Simulation summary

| crystal | space group | system | functional | remark | specific surface energy [J/m^2] |
|---|---|---|---|---|---|
| Ta2NbMo8 | C2/m | (001) facet, d_slab = 13.7 Å | r²SCAN | - | 3.47 |
| Au3Ag2 | P4/m | (110) facet, d_slab = 18.0 Å | DFT-LDA | doubtful: it includes the strain energy of another functional's geometry | 1.77 |
| Rh3Ga2Al2 | R-3m | (0001) facet, d_slab = 20.2 Å | r²SCAN | - | 1.28 |
| silver metaborate | C2/c | (001) facet, d_slab = 3.8 Å | r²SCAN | - | 0.56 |
| B-Ta2O5 | C2/c | (001) surface, 5.4 Å film | SevenNet-l3i5+D3(BJ) (machine-learned potential) | - | 1.68 |
| Co4NiCu | P3m1 | (11-20) surface, 6.1 Å film | r²SCAN | - | 2.39 |
| KBiSe2 | R3m | (11-20) surface, 8.4 Å film | GGA-PBEsol | - | 0.35 |
| Mg3RhCu2In3 | P-62m | (10-10) facet, d_slab = 19.7 Å | SOGGA | doubtful: it includes the strain energy of another functional's geometry | 1.01 |
| CuZrP2 | P4/nmm | (100) facet, d_slab = 8.9 Å | DFT-LDA | doubtful: it includes the strain energy of another functional's geometry | 1.69 |
| TaW4Mo | P21/m | (010) facet, d_slab = 8.9 Å | DFT-LDA | doubtful: it includes the strain energy of another functional's geometry | 3.50 |
| LaRhNiAl2 | P4/nmm | (100) surface, 6.4 Å film | GGA-PBEsol | - | 1.55 |
| Ca2Zn3Al | Cm | (010) surface, 6.7 Å film | r²SCAN | - | 1.04 |
| FePt3Ga | C2/c | (001) facet, d_slab = 8.7 Å | HISS | doubtful: it includes the strain energy of another functional's geometry | 1.51 |
| TaAl6 | I4/mmm | (001) surface, 14.3 Å film | EAM (force field) | - | 0.91 |
| OsTe2 | Pnnm | (010) surface, 6.4 Å film | GGA-PBEsol | - | 1.21 |
| ZrCoGa | P-62m | (10-10) surface, 7.9 Å film | PET-MAD-S 1.6 (machine-learned potential) | - | 2.06 |
| Ga3NPSb | P3m1 | (11-20) facet, d_slab = 3.7 Å | HSE | doubtful: it includes the strain energy of another functional's geometry | 0.07 |
| BaAg2GaGe | P4/nmm | (100) facet, d_slab = 6.8 Å | HSEsol | doubtful: it includes the strain energy of another functional's geometry | 0.83 |
| Al2TeSe4 | I4/m | (101) facet, d_slab = 9.7 Å | HSE | - | 0.24 |
| Cs2BaI4 | C2/m | (010) facet, d_slab = 5.1 Å | SG4 | doubtful: it includes the strain energy of another functional's geometry | 0.09 |
| LaScGa2 | Fm-3m | (110) facet, d_slab = 7.5 Å | DFT-LDA | doubtful: it includes the strain energy of another functional's geometry | 1.23 |
| Ni2AuCuSn4 | P-3m1 | (10-10) facet, d_slab = 7.0 Å | r2SCAN+rVV10 | doubtful: it includes the strain energy of another functional's geometry | 1.23 |
| CeOsSi3 | I4mm | (100) facet, d_slab = 8.3 Å | r2SCAN+rVV10 | doubtful: it includes the strain energy of another functional's geometry | 1.79 |
| NbMn4P2 | P42/mnm | (001) surface, 5.4 Å film | HISS | doubtful: it includes the strain energy of another functional's geometry | 2.78 |